Computed values

According to PBEsol ΔSCF on r²SCAN+rVV10 geometries, a surface Ta atom (bonded to H and 5 N; 0.5 Å below the adsorbate-free surface's top heavy atom; one of 3 alike) beside reacted trisilylamine (split into SiH2 (on N and Ta), 3 × H (on Ta) and H4NSi2 (on N and Ta)) on bare cubic TaN(100), distorted (coverage 0.65 per nm²) (remark: its lab check passed, but had no case like this; the thin slab distorts; the surface is metastable, as it has a lower form; the slab is probably too thin, so it may be 0.4 eV off; other products may be lower) has a Ta 4f7/2 CLS relative to the substrate component of -0.46 eV.